- CaHf<sub>2</sub>O<sub>5</sub> (P2<sub>1</sub>/c, no. 14): DFT-r2SCAN magnetic moment 0.00 Bohr magnetons per atom
- KNaNi<sub>2</sub>O<sub>4</sub> (P1, no. 1): r2SCAN+U volumetric mass density 3.71 g/cm3, formation energy ΔE<sub>cp</sub> relative to the most competing phases 60 meV/atom